DFT results

crystal, case, functional, remark, result
clean (110) surface of tungsten, "W atom (in F4W; bonded to 4 F, and to W of the surface) of the adsorbed product of the step WF5* → WF4* + F* (earlier: WF6 dissociates at its bond to F), at a coverage of 0.88/nm²", PBEsol ΔSCF on r2SCAN+rVV10 geometries, not checked against measurements; the product may have lower forms; less sure for a transition metal in a compound, "core-level W 4f7/2 binding-energy shift (relative to W bonded to 6 F in gaseous WF6, after adding the adsorbate-free surface's work function) -7.46 eV"
(101)-oriented α-cristobalite SiO2 with a single-silanol surface concentration of 4.9 × 10¹⁴ cm⁻², "W atom (in CH3Cl3W; bonded to C and 3 Cl, and to O of the surface) of the adsorbed product of the step O-WCl4* + AlMe3 → O-WMeCl3* + AlMe2Cl (earlier: WCl5 binds at O-H and loses Cl as HCl), at a coverage of 0.61/nm²", r2SCAN ΔSCF on r2SCAN+rVV10 geometries, not checked against measurements; the product may have lower forms; about the mean of a spin-split line; less sure for a transition metal in a compound, core-level W 4f7/2 binding-energy shift (relative to W bonded to 6 F in gaseous WF6) -5.33 eV; initial-state part of the W 4f7/2 shift (relative to W bonded to 6 F in gaseous WF6) -3.52 eV; final-state (screening) part of the W 4f7/2 shift (relative to W bonded to 6 F in gaseous WF6) -1.81 eV
clean (111) surface of iridium, "W atom (in Cl4W; bonded to 4 Cl, and to 2 Ir of the surface) of the adsorbed product of the step WCl5 → WCl4* + Cl*, at a coverage of 0.98/nm²", PBEsol ΔSCF on r2SCAN+rVV10 geometries, not checked against measurements; the product may have lower forms; about the mean of a spin-split line; less sure for a transition metal in a compound, "core-level W 4f7/2 binding-energy shift (relative to W bonded to 6 F in gaseous WF6, after adding the adsorbate-free surface's work function) -7.15 eV"
AlN(10-10) surface with every topmost Al capped by one NH2 and every topmost N by one H, "W atom (bonded to 6 F, and to N of the surface) of intact adsorbed WF6, at a coverage of 1.08/nm²", HSE06 ΔSCF on r2SCAN+rVV10 geometries, "not checked against measurements; at best metastable, as a reacted form is lower; a bond of the surface opens; less sure, as electrons probably drifted into a level that the hole pulls down; less sure for a transition metal in a compound", core-level W 4f7/2 binding-energy shift (relative to W bonded to 6 F in gaseous WF6) -5.51 eV
"hydroxylated monoclinic HfO2(-111), with 2.3 terminal OH and 2.3 bridging OH per nm²", "W atom (in C12H30N4W; bonded to 4 N, and to 2 O of the surface) of reacted W(NtBu)2(NMe2)2 (turned into C12H31N4OW (with OH from the slab, on Hf and O)), coverage 0.57 per nm²", r2SCAN ΔSCF on r2SCAN+rVV10 geometries, not checked against measurements; other products may be lower; less sure for a transition metal in a compound, core-level W 4f7/2 binding-energy shift (relative to W bonded to 4 N in gaseous W(NtBu)2(NMe2)2) 0.39 eV; initial-state part of the W 4f7/2 shift (relative to W bonded to 4 N in gaseous W(NtBu)2(NMe2)2) 1.49 eV; final-state (screening) part of the W 4f7/2 shift (relative to W bonded to 4 N in gaseous W(NtBu)2(NMe2)2) -1.10 eV